formula & space group & theory & remark & net magnetization [μB per atom] \\
\hline
Ca$_2$LaN$_2$Na$_5$ & P-3m1, no. 164 & vdW-DF-cx & - & 0.00 \\
PdPtSeTe & P4$_2$2$_1$2, no. 94 & hybrid DFT (HSE06) & - & 0.00 \\
Bi$_3$NaS$_4$ & C2/m, no. 12 & r²SCAN+rVV10 & - & 0.00 \\
AlOZr$_6$ & R-3, no. 148 & DFT (r2SCAN) & - & 0.00 \\
NOY$_3$ & C2/m, no. 12 & DFT (r2SCAN) & - & 0.00 \\
NiPdO3 & R-3 & r²SCAN+U & - & 0.00 \\
AsGa$_3$Ge$_3$O$_8$RuSi$_2$ & R3, no. 146 & DFT (r2SCAN) & - & 0.00 \\
Ti8NbGa2SbH3 & P4/mmm & DFT (r2SCAN) & the magnetic order is undecided & 0.13 \\
Al$_4$Na$_2$O$_7$ & P-1, no. 2 & DFT (PBEsol) & - & 0.00 \\
Heusler Fe2TiSn & Fm-3m & DFT (r2SCAN) & - & 0.00 \\
CaMgMn$_2$O$_4$ & Pmn2$_1$, no. 31 & HSEsol & - & 0.00 \\
As$_2$Hg & P-3m1, no. 164 & DFT (r2SCAN) & - & 0.00 \\